Simulation summary

| formula | space group | case | theory | remark | result |
|---|---|---|---|---|---|
| Ni4As | I4/m | - | r²SCAN | - | Re(ε) at 633 nm -6.6; imaginary part of the dielectric constant at a wavelength of 633 nm 16 |
| Y₂Zn₁₂Ga₅ | R-3m | - | r²SCAN | - | unscreened free-electron (Drude) plasma energy 4.29 eV; lowest of the three principal unscreened plasma energies 3.58 eV; lowest bulk plasmon energy 13.25 eV; −Re(ε)/Im(ε) at a wavelength of 633 nm 0.30; fraction of incident sunlight absorbed by an opaque specimen 29 %; T_vis of a 10 nm film 11 % |
| Sn₂SeCl₂ | R-3m | - | r2SCAN+rVV10 shifted to the HSE06 gap | - | ordinary refractive index at 589 nm 3.55; index of refraction for c-polarized light (589 nm) 3.29 |
| Ca₂IrZn₃Ge₄ | P-4m2 | 193Ir Mössbauer spectrum | r²SCAN | - | Ir Mössbauer shift δ (w.r.t. Ir metal) -0.41 mm/s |
| Ag₄Mo₂O₉ | P-1 | - | r²SCAN | - | average Ag Bader charge 0.89 e; average Mo Bader charge 2.76 e; average O Bader charge -1.01 e |
| LiLaOTe | P4/nmm | - | r2SCAN+SOC | - | electronic band gap at the r2SCAN+SOC level 2.36 eV |
| MgNi5Al6 | Cmmm | - | r²SCAN | - | unscreened free-electron (Drude) plasma energy 5.44 eV; lowest of the three principal unscreened plasma energies 5.08 eV; lowest bulk plasmon energy 17.25 eV; fraction of incident sunlight absorbed by an opaque specimen 41 %; T_vis of a 10 nm film 24 %; width of the hyperbolic frequency range 0.00 eV |
| Ra₂ScNpO₆ | Fm-3m | - | r²SCAN | - | spacing between the uppermost valence band and the next one of like spin 0.65 eV |
| Pd₉ZnIn₂ | P4/mmm | - | r²SCAN | - | imaginary part of the interband dielectric function at 3 eV 9.7; imaginary part of the interband dielectric function at 5 eV 5.1 |
| Na3TlCl4 | Pmmm | - | r2SCAN+SOC | - | spin splitting of the valence band 0.00 meV; coefficient α of the SOC-induced valence-band spin splitting 0.00 eV Å; conduction-band spin splitting Δ_c 0.00 meV; spin-splitting coefficient α for conduction electrons 0.00 eV Å |
| ScTaRuRh | F-43m | - | r²SCAN | - | Re(ε) at 633 nm 1.4; imaginary part of the dielectric constant at a wavelength of 633 nm 15 |
| Ta₂CuZn₃ | P6₃/mmc | - | r²SCAN | - | resistivity × MFP, worst axis 14.2 ×10⁻¹⁶ Ω m²; current spin polarisation P -4 % |
| CaMg₂Au₂Zn₂ | R-3m | - | r²SCAN | - | CIELAB lightness 89; CIELAB a* -4; b* 21; C* 21 |
| Au₄Si | C222₁ | - | r²SCAN | metallic, and in good metals electrons carry most of the heat | bulk modulus divided by modulus of rigidity 4.91; compressional wave velocity 3.22 km s⁻¹; transverse elastic wave velocity v_t 1.29 km s⁻¹; mean sound velocity v_m 1.46 km s⁻¹; T_D 165 K; κ_ph,min 0.46 W/m·K |
| Rb2AuI | R-3m | - | r2SCAN+rVV10 | - | m_e* 0.53 m_0 |
| CuMn5(PO4)6 | P1 | - | r2SCAN+U | - | cell volume per atom 11.9 Å3/atom |
| Cs2Pb(SeO3)2 | R-3m | - | r2SCAN+SOC | - | spin splitting of the valence band 0.00 meV; coefficient α of the SOC-induced valence-band spin splitting 0.00 eV Å; conduction-band spin splitting Δ_c 0.00 meV; spin-splitting coefficient α for conduction electrons 0.00 eV Å |
| TlPbMnCl5 | C2/c | - | r2SCAN+U+rVV10 | - | spacing between the uppermost valence band and the next one of like spin 0.08 eV |
| double perovskite Sr₂MnTeO₆ | P2₁/c | - | r2SCAN+U | - | abs(m_spin) on Mn (SOC) 4.19 μB |
| La₃YSb₂ | Immm | - | r2SCAN+rVV10 | - | EFG V_zz (Y) -7.18 ×10²¹ V/m²; EFG asymmetry parameter η at the Y site 0.74; EFG V_zz (Sb) -2.32 ×10²¹ V/m²; EFG asymmetry parameter η at the Sb site 0.02; modulus of the antimony nuclear quadrupole coupling e²Qq/h 30.4 MHz; highest Sb NQR frequency 9.12 MHz |
| MnSbSe₂Br | Pnma | - | r2SCAN+rVV10 | - | electron effective mass along b 0.17 m_0; conduction-band effective mass along a 0.92 m_0; m_e* along c 1.7 m_0 |
| ErPSe4 | P-1 | - | HSE06 | 4f levels left out | calculated energy gap 1.95 eV |
| Ta2V3Co | R-3m | - | r²SCAN | - | μ_0M 0.21 T; DOS spin polarization at E_F 36 % |
| 6H-perovskite Ba₃NiRu₂O₉ | - | - | HSE06 | - | magnitude of the largest Ni magnetic moment within atomic spheres 1.74 μB; magnitude of the largest Ru magnetic moment within atomic spheres 1.51 μB; magnitude of the largest O magnetic moment within atomic spheres 0.24 μB |